am-SiO2 with 4.1 F per nm² of surface, ligand transfer F* + SiHCl(CH3)2 → H* + SiFCl(CH3)2, which hands H to a top Si atom (originally bonded to 3 O and 1 F), 1.45 nm² supercell | r2SCAN+rVV10 (remark: one patch of a glass that a learned potential made; the surface is metastable, as it has a lower form) | ZPE(TS) − ZPE(adsorbed state): -0.01 eV | change in zero-point energy from the separated reactants to the transition state: 0.03 eV | ZPVE correction to the adsorption energy before reaction: 0.03 eV | ΔE_ZPE for the reaction, from isolated reactants to isolated products: 0.01 eV